Simulation summary

Formula  Symmetry  Theory  Result
PdMnTeO6  P-31c, No. 163  DFT-HSE06  calculated Eg (direct) 2.47 eV; bandgap calculated with spin–orbit coupling (SOC) 2.45 eV
BiMgSr2Sb  Cmc2_1, No. 36  DFT-HSE06  calculated Eg (direct) 1.36 eV; bandgap calculated with spin–orbit coupling (SOC) 0.79 eV; calculated minimum vertical band gap in the presence of SOC 0.99 eV
RuMnTaGe  F-43m, No. 216  DFT-HSE06  calculated Eg (direct) 1.44 eV; bandgap calculated with spin–orbit coupling (SOC) 0.56 eV; calculated minimum vertical band gap in the presence of SOC 1.40 eV
C15H16O4  P21  DFT-HSE06  calculated Eg (direct) 4.22 eV; bandgap calculated with spin–orbit coupling (SOC) 4.22 eV